* an O vacancy with added H near the interface of amorphous Al2O3 on amorphous InGaZn4O7, 0.7 Å into the amorphous Al2O3 from interface 1: TASK (remark: one site in one model; shallow levels aren't counted; the passivant doesn't stay bonded at the defect; includes a wider rearrangement of the stack; its depth differs with its charge) stable charge state at the VBM of amorphous InGaZn4O7 3 e, equilibrium charge state at EF = EC in a-InGaZn4O7 1 e
* Zn vacancy with 2 added H near the amorphous HfO2/amorphous InGaZn4O7 interface, 2.2 Å from interface 1 on the amorphous InGaZn4O7 side: TASK (remark: one site in one model; shallow levels aren't counted; the passivant doesn't stay bonded at the defect; the defect moves or rebonds away from this site; includes a wider rearrangement of the stack) stable charge state at the VBM of amorphous InGaZn4O7 3 e, equilibrium charge state at EF = EC in a-InGaZn4O7 0.00 e